DFT results

* GeO (Pmn21), sheet, 1 layer: hybrid DFT (HSE06) VBM depth below vacuum 6.5 eV